{"compound": "trigonal ordered Ga0.5Al2.5N2P", "space_group": "P3m1", "system": "neutral Al-on-P antisite (next to 4 Al), 36-atom cell, μi = μi(pure element)", "method": "r2SCAN meta-GGA", "E_f [eV]": 2.74}
{"compound": "triclinic Pb3CdSn3Te7", "space_group": "P1", "system": "neutral Te vacancy (site 7 of 7), 28-atom cell, μi = μi(pure element)", "method": "r2SCAN meta-GGA", "E_f [eV]": 2.21}
{"compound": "tetragonal Y2PtGa8", "space_group": "P4/mmm", "system": "neutral Ga vacancy (site 2 of 3), 33-atom cell, μi = μi(pure element)", "method": "DFT (PBEsol)", "E_f [eV]": 1.15}
{"compound": "In4Ga3AlP8", "space_group": "Pm", "system": "neutral P vacancy (site 4 of 8), 32-atom cell, from the pure elements", "method": "MS1", "remark": "doubtful: it includes the strain energy of another functional's geometry", "E_f [eV]": 2.64}
{"compound": "tetragonal La2Cu4Zn3Ga", "space_group": "P-4m2", "system": "neutral Zn vacancy (4-fold site), 30-atom cell, μi = μi(pure element)", "method": "r2SCAN meta-GGA", "E_f [eV]": 1.04}
{"compound": "orthorhombic Ba2AuCu", "space_group": "Amm2", "system": "neutral Ba vacancy (6-fold site), 24-atom cell, μi = μi(pure element)", "method": "HSE06 hybrid DFT", "remark": "doubtful: it includes the strain energy of another functional's geometry", "E_f [eV]": 1.51}
{"compound": "hexagonal Ni7Ge4", "space_group": "P-6m2", "system": "neutral Ni vacancy (site 1 of 4), supercell size: 33 atoms, chemical potential limit: Ni-rich", "method": "DFT (PBEsol)", "E_f [eV]": 0.08}
{"compound": "trigonal Sr2Ag3In6", "space_group": "P31m", "system": "neutral Sr vacancy, 33-atom cell, μi = μi(pure element)", "method": "r²SCAN+D3(BJ)", "remark": "doubtful: it includes the strain energy of another functional's geometry", "E_f [eV]": 3.16}